perovskite caesium cadmium fluoride by DFT (PBEsol) -> CBM effective mass 0.40 m0
SnGeS$_{2}$ in P4/mmm, #123 by MACE-MPA-0 (machine-learned potential) (remark: without LO-TO splitting) -> highest Γ-point phonon frequency 143 cm^-1
Re4Se3Te5 in P3m1 by PET-OMat-S (machine-learned potential) (remark: doubtful: it includes the strain energy of another functional's geometry) -> E$_{form}$ 0.08 eV/atom
BaMnIrAs$_{2}$ in I-4m2, #119 by r2SCAN meta-GGA (remark: doubtful: it includes the strain energy of another functional's geometry) -> E$_{form}$ -0.78 eV/atom
YAlN$_{2}$ in P3m1, #156 by DFT (PBEsol) -> CBM effective mass 0.25 m0
TaNbP$_{2}$ in Imm2, #44, -1% axial strain in the [100] direction by r2SCAN meta-GGA -> E(ε) − E(0) 1.193 meV atom⁻¹, applied uniaxial stress (σ > 0 for tension) -2.469 GPa
Ru5Cu2Al7 in P4/mmm, +1.6% biaxial strain in the (001) plane by DFT (PBEsol) (remark: doubtful: the average over energy may be far from the value at the Fermi level itself, and can even change the other way) -> DOS within ~0.4 eV of E$_{F}$ 0.480 states/eV per atom
SrCaTi$_{2}$O$_{6}$ in Cmcm, #63, -1% (001) biaxial strain by PBE0 -> theoretical smallest valence-to-conduction band gap at the same k-point 4.241 eV
Co$_{3}$NiSi$_{8}$ in Cmmm, #65, +1% axial strain in the [010] direction by MACE-MPA-0 (machine-learned potential) -> E(ε) − E(0) 0.436 meV atom⁻¹, applied uniaxial stress (σ > 0 for tension) 1.059 GPa
Pt$_{2}$Pd$_{2}$GeSi$_{3}$ in Pm, #6 by vdW-DF (remark: doubtful: it includes the strain energy of another functional's geometry) -> E$_{form}$ -0.37 eV/atom
copper monoxide in P4$_{2}$/mmc, #131 by revTPSS -> DOS within ~0.2 eV of E$_{F}$ 0.554 states/eV per atom, mean Fermi speed 3.005 10⁵ m/s
Sn$_{3}$SiGe$_{4}$ in R3, #146, +2% (0001) biaxial strain by DFT (PBEsol) -> DOS within ~0.2 eV of E$_{F}$ 0.354 states/eV per atom, E(ε) − E(0) 4.358 meV atom⁻¹, half-trace of the in-plane stress tensor (compression negative) 1.314 GPa